Computed values

1. Be$_{2}$SiGeP$_{3}$Sb (No. 1): SCAN ΔH$_{f}$ -0.24 eV/atom